Computed values

Co [P63/mmc], unsupported (0001) film with a thickness of 1.19 nm, made, 6 atomic layers, with 9.6 H atoms/nm² adsorbed in an ordered layer on the top face, 300 K, current along [11-20] | GGA-PBEsol (remark: not checked against measurements; for the clean film: a lower magnetic state may have been missed) | fraction of the adsorbate-free film's ballistic conductance along the same lattice direction 0.823
TiSi2 (titanium silicide) [Fddd], unsupported (111) film with a thickness of 1.24 nm, made, with a the shortest axis and c the longest, 20 atomic layers, both faces Si-terminated and cut 0.28 Å above the next Si layer, with 4.4 N atoms/nm² adsorbed in an ordered layer on the top face, 300 K, current along [1-10] | r2SCAN meta-GGA (remark: not checked against measurements; for the clean film: partly reconstructed from the ideal cut) | fraction of the adsorbate-free film's ballistic conductance along the same lattice direction 0.830